Calculated properties

When MgNi$_{5}$P$_{2}$ in Immm is calculated with vdW-DF3-opt1, the N(E) within ~0.4 eV of E$_{F}$ is 0.558 states/eV per atom.
We ran DFT-HSE06 on C substituting for N (site 1 of 7) in Zr3Ti3NbN7 in Cm (1 in 21) and found that its N(E) within ~0.4 eV of E$_{F}$ is 0.300 states/eV per atom.
When neutral Ni$_\text{Zn}$ (next to 1 Ni, 2 Y and 9 Zn) in YNiZn$_{11}$ in P-1 (26-atom simulation cell) is calculated with HISS, the N(E) within ~0.4 eV of E$_{F}$ is 0.317 states/eV per atom.
When neutral Pt$_\text{i}$ in ScPt$_{3}$Ga$_{3}$ in R-3 (28-atom simulation cell) is calculated with HISS, the N(E) within ~0.4 eV of E$_{F}$ is 0.263 states/eV per atom.
We ran vdW-DF2 on ScHf2Pt2 in P4/mbm and found that its N(E) within ~0.4 eV of E$_{F}$ is 0.974 states/eV per atom.
We ran DFT-HSE06 on Ir$_{4}$Cu in I4/m and found that its N(E) within ~0.4 eV of E$_{F}$ is 0.644 states/eV per atom.
When Hf$_{2}$TaNbC$_{4}$ in I4/mmm is calculated with DFT-PBEsol, the N(E) within ~0.4 eV of E$_{F}$ is 0.277 states/eV per atom.
When P substituting for O (next to 4 Sn) in a sheet of Sn3CuO4 (1 in 16) is calculated with DFT-PBEsol, the N(E) within ~0.4 eV of E$_{F}$ is 0.355 states/eV per atom.
When ordered ZrSe$_{1.5}$Te$_{0.5}$ in Cc is calculated with DFT (LDA), the N(E) within ~0.4 eV of E$_{F}$ is 0.198 states/eV per atom.
When Pb$_\text{W}$ in WGe$_{2}$ in I4/mmm (doped with 11.1% lead) is calculated with r2SCAN+SOC, the N(E) within ~0.4 eV of E$_{F}$ is 0.271 states/eV per atom.
We ran DFT-r2SCAN on Ti$_{2}$TaNb$_{8}$ in C2/m and found that its N(E) within ~0.4 eV of E$_{F}$ is 1.417 states/eV per atom.
When Rh$_{2}$ZnGe in Fm-3m is calculated with OFR2, the N(E) within ~0.4 eV of E$_{F}$ is 0.497 states/eV per atom.
We ran vdW-DF-cx on In$_\text{Ge}$ (site 4 of 4) in Sn$_{5}$Ge$_{7}$ in P2 (1 of 14 replaced) and found that its N(E) within ~0.4 eV of E$_{F}$ is 0.163 states/eV per atom.
We ran DFT-r2SCAN on Zn$_\text{Ag}$ in Ag$_{4}$Al in C2/m (1 of 24 replaced) and found that its N(E) within ~0.4 eV of E$_{F}$ is 0.263 states/eV per atom.
We ran r2SCAN+D3(BJ) on Hf$_{2}$Mo$_{3}$Si in P6$_{3}$/mmc and found that its N(E) within ~0.4 eV of E$_{F}$ is 0.667 states/eV per atom.
We ran r2SCAN+SOC on As$_\text{P}$ (6-fold site) in LaCo$_{5}$P$_{3}$ in Cmcm (1 of 12 replaced) and found that its N(E) within ~0.4 eV of E$_{F}$ is 0.664 states/eV per atom.
We ran DFT-r2SCAN on neutral V$_\text{Ni}$ in Zr$_{3}$PtNi$_{2}$Zn$_{3}$ in P31m (27-atom simulation cell) and found that its N(E) within ~0.4 eV of E$_{F}$ is 0.672 states/eV per atom.
We ran r2SCAN+SOC on vanadium incorporated on the Ta sublattice in Ta$_{2}$RhAl$_{3}$ in P6$_{3}$/mmc (1 of 12 replaced) and found that its N(E) within ~0.4 eV of E$_{F}$ is 0.571 states/eV per atom.
When a neutral Ru vacancy in Hf2RuZn in P4/mmm (32-atom cell) is calculated with DFT-r2SCAN, the N(E) within ~0.4 eV of E$_{F}$ is 0.418 states/eV per atom.
When a neutral Ag vacancy (13-fold site) in Ca2ScAg3 in P4/mmm (24-atom cell) is calculated with DFT-HSE06, the N(E) within ~0.4 eV of E$_{F}$ is 0.628 states/eV per atom.
When Ni$_{15}$AgB$_{8}$ in Imm2 is calculated with SCAN+rVV10, the N(E) within ~0.4 eV of E$_{F}$ is 0.582 states/eV per atom.
We ran r2SCAN+SOC on In2AlN2P in Pm and found that its N(E) within ~0.4 eV of E$_{F}$ is 0.047 states/eV per atom.
When TaPd in P4/nmm is calculated with DFT-HSE06, the N(E) within ~0.4 eV of E$_{F}$ is 0.400 states/eV per atom.
We ran DFT (LDA) on Zn$_\text{In}$ in Ti$_{6}$MnIn$_{2}$ in P-62m (1 of 6 replaced) and found that its N(E) within ~0.4 eV of E$_{F}$ is 1.262 states/eV per atom.
When CoNiCu2 in P-6m2 is calculated with WC, the N(E) within ~0.4 eV of E$_{F}$ is 1.057 states/eV per atom, the spin polarization P close to the Fermi level is -40.80 % and the max. atomic spin moment m$_{s}$ is 1.605 Bohr magnetons.
We ran r2SCAN+D3(BJ) on a neutral V interstitial in VPd3Au12 in P4/mmm (32-atom cell) (remark: doubtful: the average over energy may be far from the value at the Fermi level itself, and can even change the other way) and found that its N(E) within ~0.4 eV of E$_{F}$ is 0.396 states/eV per atom.
We ran DFT-r2SCAN on a neutral Pt vacancy in IrPtCuAl in F-43m (32-atom cell) and found that its N(E) within ~0.4 eV of E$_{F}$ is 0.428 states/eV per atom.
We ran DFT (LDA) on neutral Pd$_\text{Si}$ (next to 4 Ni, 4 Pd and 1 Pt) in PtPdNi$_{2}$Si$_{2}$ in P4mm (24-atom simulation cell) and found that its N(E) within ~0.4 eV of E$_{F}$ is 0.496 states/eV per atom.
When a neutral Au vacancy in CaAuCu4 in F-43m (24-atom cell) is calculated with MVS, the N(E) within ~0.4 eV of E$_{F}$ is 0.358 states/eV per atom.
We ran r2SCAN+rVV10 on Fe$_\text{Cr}$ in WMo$_{2}$Cr in P4/mmm (1 of 8 replaced) (remark: doubtful: the cells may be in different spin or electronic states, so their differences needn't come from the stated change) and found that its N(E) within ~0.4 eV of E$_{F}$ is 0.568 states/eV per atom, its spin polarization P close to the Fermi level is 7.87 % and its net spin magnetisation per cell is 3.981 Bohr magnetons.
We ran DFT (LDA) on F$_\text{O}$ in Zr$_{3}$C$_{2}$O in C2/m (1 of 6 replaced) and found that its N(E) within ~0.4 eV of E$_{F}$ is 0.275 states/eV per atom.
We ran DFT (LDA) on neutral Ag$_\text{i}$ in Ba$_{3}$Pd$_{2}$Ag$_{7}$ in C2/m (36-atom simulation cell) and found that its N(E) within ~0.4 eV of E$_{F}$ is 0.445 states/eV per atom.